Calculated properties

With HSE06@PBE, we obtain for LiPTeO$_{6}$ (space group #74) a calculated minimum direct band gap of 3.808 eV.
Calculations on SnZrCa$_{2}$O$_{6}$ (space group #123) with DFT-PBE yield a calculated minimum direct band gap of 2.680 eV.